{"compound": "Bi4CaO9", "space_group": "P2/c, #13", "system": "(111) face", "method": "r²SCAN", "specific surface energy [J/m2]": 0.50}
{"compound": "GdNi2", "space_group": "Fd-3m", "system": "(111) surface", "method": "r²SCAN", "specific surface energy [J/m2]": 1.55}